Ca2Ir3ZnGa4 (space group P-4m2) by r²SCAN -> Ca 3d projected DOS at the Fermi level (states/eV per Ca atom) 0.27, Ir 5d projected DOS at the Fermi level (states/eV per Ir atom) 0.52, Zn 3d projected DOS at the Fermi level (states/eV per Zn atom) 0.018, Ga 4s projected DOS at the Fermi level (states/eV per Ga atom) 0.073, Ga 4p projected DOS at the Fermi level (states/eV per Ga atom) 0.40
Cr2Zr (space group Cmcm) by r²SCAN -> Zr 4d projected DOS at the Fermi level (states/eV per Zr atom) 0.70, Cr 3d projected DOS at the Fermi level (states/eV per Cr atom) 0.62
La3PS2 (space group Immm) by r2SCAN+rVV10 -> La 5d projected DOS at the Fermi level (states/eV per La atom) 0.60, La 4f projected DOS at the Fermi level (states/eV per La atom) 0.12, P 3p projected DOS at the Fermi level (states/eV per P atom) 0.076, S 3p projected DOS at the Fermi level (states/eV per S atom) 0.051
Mg4P2Ru5 (space group Pbam) by r²SCAN -> Ru 4d projected DOS at the Fermi level (states/eV per Ru atom) 0.81, P 3p projected DOS at the Fermi level (states/eV per P atom) 0.17
Ba8Ge2P (space group C2/m) by r²SCAN -> Ba 5d projected DOS at the Fermi level (states/eV per Ba atom) 0.36, Ge 4s projected DOS at the Fermi level (states/eV per Ge atom) 0.006, Ge 4p projected DOS at the Fermi level (states/eV per Ge atom) 0.15, P 3p projected DOS at the Fermi level (states/eV per P atom) 0.063
BaGa2MgPt2 (space group P-3m1) by r²SCAN -> Ba 5d projected DOS at the Fermi level (states/eV per Ba atom) 0.43, Pt 5d projected DOS at the Fermi level (states/eV per Pt atom) 0.25, Ga 4s projected DOS at the Fermi level (states/eV per Ga atom) 0.057, Ga 4p projected DOS at the Fermi level (states/eV per Ga atom) 0.62
Ca4Ag3Si (space group R-3m) by r²SCAN -> Ca 3d projected DOS at the Fermi level (states/eV per Ca atom) 0.45, Ag 4d projected DOS at the Fermi level (states/eV per Ag atom) 0.025, Si 3p projected DOS at the Fermi level (states/eV per Si atom) 0.27
ordered In0.5Ga2.5As2 (space group R3m) by r2SCAN+rVV10 -> In 5s projected DOS at the Fermi level (states/eV per In atom) 0.022, In 5p projected DOS at the Fermi level (states/eV per In atom) 0.28, Ga 4s projected DOS at the Fermi level (states/eV per Ga atom) 0.010, Ga 4p projected DOS at the Fermi level (states/eV per Ga atom) 0.065, As 4s projected DOS at the Fermi level (states/eV per As atom) 0.002, As 4p projected DOS at the Fermi level (states/eV per As atom) 0.016